With DFT (LDA), we obtain for the (001) surface of Ca8Y in I4/mmm (5.4 Å film) (remark: doubtful: it includes the strain energy of another functional's geometry) a surface energy of 0.54 J/m2.
Calculations on a slab model of the (001) surface of AuAg4 (film thickness ~10 Å, {100}-oriented with respect to the parent cubic axes, Pd in place of the outermost Ag) with HSE12+SOC yield a computed band gap of 0.00 eV.